First-principles data

isolated V⁰–Tc⁰ atom pair, lowest electronic state found, spin-unrestricted
functional: scalar-relativistic MP2
remark: unlike r2SCAN's
net number of unpaired electrons at 0.45 Å: 2
net number of unpaired electrons at 0.5 Å: 2

isolated Hf⁰–Au⁰ atom pair, lowest electronic state found, spin-unrestricted
functional: scalar-relativistic ωB97M-V
remark: unlike r2SCAN's
net number of unpaired electrons at 0.8 Å: 1
net number of unpaired electrons at 1.4 Å: 1
net number of unpaired electrons at 1.5 Å: 1

isolated Ca⁰–Pb⁰ atom pair, lowest electronic state found, spin-unrestricted
functional: scalar-relativistic CCSD(T)
remark: unlike r2SCAN's
net number of unpaired electrons at 1 Å: 0.00

isolated Br⁰–Rh⁰ atom pair, lowest electronic state found, spin-unrestricted
functional: scalar-relativistic LDA
remark: the basis may hold a barely bound electron too tightly; unlike r2SCAN's
net number of unpaired electrons at 0.35 Å: 2
net number of unpaired electrons at 0.4 Å: 0.00

isolated Be⁰–Y⁰ atom pair, lowest electronic state found, spin-unrestricted
functional: scalar-relativistic r²SCAN
net number of unpaired electrons at 0.8 Å: 1
net number of unpaired electrons at 0.9 Å: 1
net number of unpaired electrons at 1 Å: 1
net number of unpaired electrons at 1.1 Å: 1
net number of unpaired electrons at 1.2 Å: 1
net number of unpaired electrons at 1.3 Å: 1

isolated Ar⁰–Nb⁰ atom pair, lowest electronic state found, spin-unrestricted
functional: scalar-relativistic Hartree-Fock
remark: unlike r2SCAN's
net number of unpaired electrons at 0.3 Å: 5
net number of unpaired electrons at 0.4 Å: 3
net number of unpaired electrons at 0.45 Å: 3
net number of unpaired electrons at 0.7 Å: 3
net number of unpaired electrons at 1 Å: 3
net number of unpaired electrons at 1.3 Å: 5

an isolated pair of neutral As and Sn atoms, lowest electronic state found, spin-unrestricted
functional: scalar-relativistic r²SCAN
net number of unpaired electrons at 1.4 Å: 1
net number of unpaired electrons at 1.5 Å: 1
net number of unpaired electrons at 1.6 Å: 1
net number of unpaired electrons at 1.8 Å: 1
net number of unpaired electrons at 2 Å: 1
net number of unpaired electrons at 2.2 Å: 1

isolated Cr⁰–Pd⁰ atom pair, lowest electronic state found, spin-unrestricted
functional: scalar-relativistic CCSD(T)
remark: unlike r2SCAN's
net number of unpaired electrons at 1.4 Å: 2